{"compound": "O vacancy with 2 added H atoms near the amorphous La2O3/amorphous SiO2 interface", "system": "at a depth of 6.0 Å in amorphous SiO2 from interface 1", "method": "HSE06", "remark": "one site in one model; one charge is only metastable; this method missed its lab check", "trap energy ET − EV for the +1/0 transition, with respect to the a-La2O3 valence band [eV]": -0.93}
{"compound": "V_O–H complex near the a-La2O3/a-HfO2 interface", "system": "at a depth of 0.5 Å in amorphous HfO2 from interface 1", "method": "TASK", "remark": "one site in one model; a metastable level in HSE06; the passivant doesn't stay bonded at the defect; includes a wider rearrangement of the stack; the same calculation in HSE06 missed its lab check", "trap energy ET − EV for the +3/+2 transition, with respect to the a-La2O3 valence band [eV]": 3.26}